Computed values

crystal  case  functional  remark  log10 of the uptake selectivity for Mo(110) over Si3N4 (ratio of rates) at 150 °C  log10 of the uptake selectivity for Mo(110) over Si3N4 (ratio of rates) at 250 °C  log10 of the uptake selectivity for Mo(110) over Si3N4 (ratio of rates) at 350 °C
bare Mo(110) versus amorphous Si3N4 with 4.3 NH2 and 4.3 NH per nm²  initial uptake of dicarbonyl(methylcyclopentadienyl)(nitrosyl)molybdenum after the inhibitor acetylacetone (enol) (100 Pa; a full layer wherever it stays), at 10 Pa precursor  transition-state theory on r2SCAN+rVV10 (no better than guessing on published processes)  this method missed its lab check on sticking probabilities; first steps on ideal surfaces, not a film's selectivity; one patch of a glass that a learned potential made; the slab has a lower form; this approach missed its lab check on selectivity; uptake on Mo(110) is rough  -13.9  -11.8  -10.3